Computed values

Crystal, Space group, Functional, Remark, Result, expt.
bismuth(III) iodide (BiI3), "C2/m, No. 12", r²SCAN+D4, -, mass density 5.54 g cm⁻³; energy relative to the most stable decomposition products 34 meV/atom, "BiI3 (trigonal, D0_5 type, R-3): density = 5.778 g/cm³"
SrNiSb, P-6m2, r2SCAN, -, ω_log (r2SCAN) 12.3 meV; λ⟨ω²⟩ (r2SCAN) 65 meV², -
AgSbP2Se6, "R-3, No. 148", HSE06, -, HSE06 band gap 1.83 eV, -
kesterite CZGeSe, -, r²SCAN+rVV10, -, magnetization M 0.00 μB per atom, -
CsBSe2, "C2/c, No. 15", r2SCAN, -, V/N 30.0 Å³/atom, -
Sr4OI3Br3, P63mc, r2SCAN, -, "lowest eigenvalue of the piezoelectric strain tensor d_3jk (field along polar axis 3) 1.0 pC/N; highest piezoelectric coupling k² for thickness-shear vibration 2.5 %; maximum effective transverse piezoelectric coefficient e31,f 0.17 C/m2; highest thin-film figure of merit for energy harvesting (e31,f²/ε) 0.3 GPa", -
hexagonal diyttrium dioxide sulfide, "P-3m1, No. 164", rev-vdW-DF2, -, mass density 4.92 g cm⁻³; energy relative to the most stable decomposition products -100 meV/atom, density = 4.9 g/cm³ (hexagonal)
BaMg2Ge2, I4/mmm, r2SCAN, -, mass density 4.45 g cm⁻³; energy relative to the most stable decomposition products -13 meV/atom; cohesive energy 3.20 eV per atom; DOS at the Fermi level 0.18 per eV per atom, -
ReTaTi2, "F-43m, No. 216", r2SCAN, -, maximum magnetic moment on an individual atom 1.15 Bohr magnetons; volume magnetization μ0M 0.44 T; modulus of the electron spin polarization P(EF) 22 %; min(E_non-FM) − EFM 31.9 meV per magnetic atom, -
ordered Cd0.5Zn0.5PS3, "R3, No. 146", HSE06, -, calculated band gap 3.12 eV, -
VLi2O3, "C2/c, No. 15", r²SCAN+U, the magnetic order is undecided, magnetization M 0.17 μB per atom, -
SrSnP2S6, P21, r²SCAN+rVV10, -, magnetization M 0.00 μB per atom, -